1. Li₂AuBr in Fm-3m: PBEsol cell volume per atom 18.7 Å³/atom